Computed values

compound; system; theory; remark; result
AB thermal ALD cycle for Cu on Cu(111) with A = Cu(P(CH3)3)Cp and B = CH3CH(CH3)OH; doses: 10 Pa for 2 s then 100 Pa for 10 s, with 5 s purges; a mean-field microkinetic model on optB88-vdW//rev-vdW-DF2 (worse than guessing on published processes); "this model missed its lab check; the precursor already loosens a ligand as it lands; the model has no sink for the precursor's carbon, so any that stays limits growth; no growth of Cu, with solid C favoured; that may be false, as this functional puts deposition too far uphill"; net Cu growth per cycle at 300 °C 0.00 atoms/nm²
thermal ALD of CuAl2 on Al-terminated θ-CuAl2(001) from Cu(P(CH3)3)(acac), then AlH3(N(CH3)3); doses: 10 Pa for 2 s then 100 Pa for 10 s, with 5 s purges, acac: acetylacetonate; a mean-field microkinetic model on optB88-vdW//rev-vdW-DF2 (worse than guessing on published processes); "this model missed its lab check; the precursor already loosens a ligand as it lands; the model has no sink for the precursor's carbon, so any that stays limits growth; saturation is unsure, as dense layers rebuild the surface; the cycles deposit an excess of the co-reactant's metal, with solid Al2O3 favoured; the co-reactant alone keeps depositing its own metal"; net Cu growth per cycle at 200 °C 0.013 atoms/nm²